Ru(0001) with an adatom, reaction Ru* + HCOOH(g) → Ru(HCOO)* + 0.5 H2(g) at the added Ru atom (originally bonded to 3 Ru), simulation cell with a 1.57 nm² cross-section parallel to the surface by rev-vdW-DF2//r2SCAN+rVV10 (remark: not checked against measurements; its electronic state is in doubt) => reaction energy of the ligand's uptake -1.38 eV
fluorinated rutile SnO2(110) (9.3 F/nm²), reaction SnCl2* + F* + HCl(g) → SnCl3* + HF(g) at a top Sn atom (originally bonded to 5 O and 1 F), simulation cell with a 1.29 nm² cross-section parallel to the surface by rev-vdW-DF2//r2SCAN+rVV10 (remark: not checked against measurements; a state may be metastable; sensitive to the slab's thickness) => reaction energy of the ligand's uptake -0.19 eV
F-covered monoclinic HfO2(-111), 18.3 F atoms/nm², reaction Hf(NH3)* + NH3(g) → Hf(NH3)2* at a top Hf atom (originally bonded to already come out onto the surface, 6.3 Å from its site, and has 6 F), 1.31 nm² cell of a rebuilt version of the surface by rev-vdW-DF2//r2SCAN+rVV10 (remark: not checked against measurements; the surface has many rebuilt forms, and lower ones may exist; the surface is metastable, as it has a lower form) => reaction energy of the ligand's uptake -1.48 eV
(100) face of β-ZrF4, reaction Zr* + F* + HBr(g) → ZrBr* + HF(g) at a top Zr atom (originally bonded to 6 F), simulation cell with a 1.54 nm² cross-section parallel to the surface by HSE06-D3(BJ)//r2SCAN+rVV10 (remark: not checked against measurements) => reaction energy of the ligand's uptake 0.14 eV